- Mo1 Ta1 in Cmmm, orthorhombic: DFT (LDA) density of electronic states g(E) within roughly 0.4 eV on either side of the Fermi level 0.778 states/eV per atom
- Co4 Ta1 W1 in P-6m2, hexagonal: DFT-r2SCAN (remark: doubtful: a missing or small moment may come from starting with too little spin, or none) E_f 0.1 eV atom⁻¹
- Al1 In5 N6 in P3m1, trigonal, +1.5% (0001) biaxial strain: PET-MAD-S 1.6 (machine-learned potential) atomic volume 15 Å3/atom
- B2 IrAl in Pm-3m, at 1.5 GPa: revTPSS theoretical E_gap 0.0 eV
- Rb2CuFeF6 in I4/mmm: DFT-r2SCAN largest on-site spin moment 4.190 Bohr magnetons
- Hf3 N8 Si3 in R3, rhombohedral, +0.75% strain applied along the [0001] axis: DFT-PBE ⟨ε⊥⟩ -0.225 %
- ottemannite Sn2S3 in Pnma, +3% biaxial strain in the (010) plane: DFT-r2SCAN CBM effective mass 0.80 m_0
- C7 Nb3 Ta4 in R-3m, rhombohedral: PET-OMat-S (machine-learned potential) frequency of the lowest Γ-point optical mode (negative values denote imaginary frequencies) 63.15 cm-1